Relaxed structures from a DFT study of the aqueous equilibrium [Ge(OH)6]²⁻ + C7H6O3 ⇌ [Ge(C7H4O3)(OH)4]²⁻ + 2 H2O; ligand, in any protonation state: salicylate

They can include metastable forms and fragments. Learned potentials proposed many of the starting structures.

A dissolved species (7 C, 1 Ge, 8 H and 7 O atoms, charge -2, singlet), relaxed in B3LYP-D4 in a continuum of water:
23
pbc="F F F"
Ge -0.237 -1.961 -0.774
O 0.878 -0.728 0.262
C 0.577 0.531 0.535
C 1.173 1.117 1.68
C 0.918 2.434 2.037
C 0.053 3.226 1.262
C -0.528 2.672 0.129
C -0.287 1.338 -0.261
C -0.917 0.851 -1.52
O -1.516 1.643 -2.274
O -0.825 -0.405 -1.842
H 1.84 0.494 2.28
H 1.392 2.852 2.93
H -0.156 4.261 1.543
H -1.195 3.274 -0.49
O -1.333 -3.089 -1.803
O 1.172 -2.098 -2.039
O 0.418 -3.369 0.294
O -1.703 -1.595 0.362
H -0.82 -3.375 -2.572
H 1.708 -2.863 -1.788
H 1.038 -3.002 0.941
H -1.649 -2.208 1.108

A dissolved species (7 C, 1 Ge, 8 H and 7 O atoms, charge -2, singlet), relaxed in B3LYP-D4 in a continuum of water:
23
pbc="F F F"
Ge -0.238 -1.904 0.76
O -0.828 -0.618 -0.576
C -0.338 0.602 -0.731
C -0.473 1.205 -2.007
C 0.007 2.482 -2.26
C 0.646 3.216 -1.246
C 0.775 2.645 0.014
C 0.295 1.351 0.303
C 0.434 0.847 1.699
O 0.108 -0.379 1.975
O 0.842 1.602 2.604
H -0.964 0.625 -2.792
H -0.109 2.913 -3.259
H 1.031 4.219 -1.442
H 1.259 3.204 0.816
O -0.662 -3.231 -0.513
O 1.548 -1.713 0.174
O 0.364 -3.089 2.099
O -1.985 -1.891 1.503
H -0.435 -4.089 -0.126
H 1.619 -2.146 -0.688
H -2.502 -2.556 1.026
H -0.395 -3.296 2.663

A dissolved species (7 C, 1 Ge, 8 H and 7 O atoms, charge -2, singlet), relaxed in B3LYP-D4 in a continuum of water:
23
pbc="F F F"
Ge -0.453 0.501 -2.38
O 0.373 0.939 -0.607
C 0.155 0.334 0.567
C -1.019 0.635 1.298
C -1.297 0.031 2.522
C -0.386 -0.874 3.079
C 0.806 -1.131 2.403
C 1.098 -0.555 1.154
C 2.441 -0.87 0.53
O 3.434 -0.947 1.303
O 2.514 -1.062 -0.723
H -1.703 1.387 0.893
H -2.223 0.279 3.049
H -0.593 -1.356 4.037
H 1.542 -1.807 2.846
O -2.091 0.205 -1.649
O 0.038 2.199 -2.816
O 0.643 -0.904 -2.565
O -1.113 0.202 -4.102
H -2.08 0.274 -0.682
H 0.414 2.615 -2.025
H 1.296 -0.947 -1.809
H -1.796 0.851 -4.324

A dissolved species (7 C, 1 Ge, 8 H and 7 O atoms, charge -2, singlet), relaxed in B3LYP-D4 in a continuum of water:
23
pbc="F F F"
Ge 1.562 -1.475 -0.777
O 0.825 -0.454 0.702
C -0.376 0.152 0.726
C -1.551 -0.597 0.949
C -2.799 0.019 1.037
C -2.909 1.41 0.927
C -1.752 2.166 0.738
C -0.489 1.563 0.619
C 0.712 2.457 0.401
O 0.837 3.465 1.146
O 1.515 2.166 -0.539
H -1.461 -1.679 1.059
H -3.691 -0.592 1.203
H -3.883 1.9 0.997
H -1.82 3.255 0.667
O 2.314 -2.565 -2.134
O 0.263 -2.729 -0.543
O 1.343 -0.095 -1.917
O 3.054 -1.566 0.267
H 2.884 -2.034 -2.708
H 0.388 -3.415 -1.218
H 1.328 0.763 -1.405
H 3.706 -2.115 -0.196

A dissolved species with 12 outer waters (7 C, 1 Ge, 32 H and 19 O atoms, charge -2, singlet), relaxed in B3LYP-D4 in a continuum of water:
59
pbc="F F F"
Ge -0.246 -0.447 0.468
O 0.655 0.727 1.709
C 1.018 1.98 1.444
C 2.098 2.518 2.179
C 2.531 3.821 1.972
C 1.902 4.638 1.018
C 0.833 4.125 0.295
C 0.368 2.807 0.486
C -0.803 2.354 -0.309
O -1.43 3.159 -1.031
O -1.187 1.119 -0.242
H 2.587 1.876 2.914
H 3.372 4.207 2.555
H 2.245 5.661 0.849
H 0.327 4.744 -0.447
O -1.264 -1.553 -0.643
O 1.054 -0.083 -0.854
O 0.763 -1.893 1.173
O -1.606 -0.574 1.785
H -0.724 -1.989 -1.343
H 1.691 -0.809 -0.906
H 1.399 -1.559 1.823
H -2.376 -1.021 1.406
O 0.912 -1.369 -4.632
H 1.858 -1.389 -4.84
H 0.765 -0.495 -4.182
O -3.349 -0.594 -2.024
H -2.579 -0.952 -1.498
H -3.604 -1.314 -2.619
O -0.386 -4.009 2.361
H 0.082 -3.258 1.901
H 0.242 -4.747 2.367
O 0.117 -3.03 -2.545
H 0.879 -3.229 -1.953
H 0.475 -2.476 -3.276
O -1.19 -1.912 4.106
H -0.901 -2.781 3.763
H -1.372 -1.403 3.272
O -2.513 -3.706 0.508
H -1.85 -3.962 1.182
H -2.093 -2.921 0.076
O -2.223 1.639 -3.221
H -2.664 0.842 -2.841
H -2.074 2.225 -2.443
O 1.117 -0.296 4.256
H 0.354 -0.912 4.32
H 0.998 0.113 3.37
O 1.776 3.317 -3.121
H 2.344 3.35 -3.905
H 1.305 2.45 -3.191
O 2.058 -3.458 -0.608
H 2.054 -4.362 -0.261
H 1.598 -2.91 0.084
O 0.452 0.91 -3.237
H -0.511 1.128 -3.256
H 0.63 0.535 -2.326
O -2.259 1.783 2.974
H -1.644 2.442 2.623
H -2.01 0.941 2.513

A dissolved species with 12 outer waters (7 C, 1 Ge, 32 H and 19 O atoms, charge -2, singlet), relaxed in B3LYP-D4 in a continuum of water:
59
pbc="F F F"
Ge -0.335 -1.113 -0.572
O -1.075 -0.183 0.962
C -2.341 0.29 1.05
C -3.419 -0.574 1.312
C -4.71 -0.074 1.486
C -4.951 1.304 1.425
C -3.884 2.172 1.192
C -2.585 1.683 0.983
C -1.469 2.655 0.709
O -1.298 3.611 1.517
O -0.755 2.475 -0.324
H -3.223 -1.644 1.388
H -5.533 -0.766 1.684
H -5.96 1.698 1.566
H -4.053 3.251 1.153
O 0.376 -2.091 -2.046
O -1.361 -2.544 -0.148
O -0.893 0.199 -1.687
O 1.268 -0.896 0.246
H 0.792 -1.502 -2.696
H -1.362 -3.209 -0.864
H -0.933 1.067 -1.194
H 2.038 -1.24 -0.279
O 1.542 -1.905 2.795
H 1.524 -1.605 1.856
H 1.07 -1.168 3.245
O 0.673 0.549 -3.852
H 0.251 0.091 -4.594
H 0.044 0.453 -3.088
O 3.714 2.301 -1.511
H 3.047 2.14 -0.794
H 4.573 2.292 -1.062
O 1.82 1.801 0.38
H 1.674 0.823 0.387
H 0.959 2.152 0.051
O 2.17 -4.069 -1.633
H 2.319 -4.496 -2.489
H 1.458 -3.395 -1.8
O -0.642 -3.64 2.317
H -0.932 -3.28 1.449
H 0.132 -3.082 2.551
O -0.08 0.239 3.487
H 0.364 1.112 3.4
H -0.425 0.066 2.579
O 1.092 2.723 2.922
H 0.271 3.155 2.614
H 1.491 2.399 2.081
O 3.309 0.074 -3.11
H 3.495 0.885 -2.579
H 2.373 0.182 -3.398
O -1.307 -4.103 -2.661
H -0.785 -4.917 -2.608
H -0.638 -3.374 -2.639
O 3.536 -1.707 -1.032
H 3.466 -1.136 -1.838
H 3.243 -2.6 -1.315
O 0.47 5.521 0.654
H -0.161 4.824 0.967
H 0.556 6.127 1.405
